First-principles data

Formula; Space group; Theory; Result
Ra2EuBiO6; R-3, no. 148; r²SCAN; "average partial charge on radium by Bader partitioning 1.62 e; average partial charge on europium by Bader partitioning 2.06 e; average partial charge on bismuth by Bader partitioning 2.57 e; average partial charge on oxygen by Bader partitioning -1.31 e"
ZrTa4Mo5; P4/mmm, no. 123; r²SCAN; "Drude plasma energy ħΩ_p 6.69 eV; root-mean-square Fermi velocity 5.82 ×10⁵ m/s; ρ_0 × λ 7.24 ×10⁻¹⁶ Ω m²; minimum plasma frequency 5.38 eV; largest intraband plasma frequency 7.25 eV; resistivity–mean free path product along the best axis 6.13 ×10⁻¹⁶ Ω m²"